DFT results

* an O vacancy in a stack of monoclinic HfO2(010) between TiN(001) electrodes, 9.5 Å from the electrode's outer plane at interface 1, in the monoclinic HfO2, at a site bonded to 4 Hf, 9.4×10¹³ per cm²: DFT (r2SCAN) (remark: one site in one model; not checked against measurements) defect formation energy, EF set by the metal electrode, μ from the total energy of the O₂ molecule 6.76 eV, energy of O uptake by the electrode from this site onto an interior N site, the N relocating towards or into the interface (negative when downhill) 6.85 eV, O scavenging energy, site to pre-existing electrode N vacancy (negative if favorable) 2.19 eV, O transfer energy from this site to the nearer interface (negative = favourable) 0.64 eV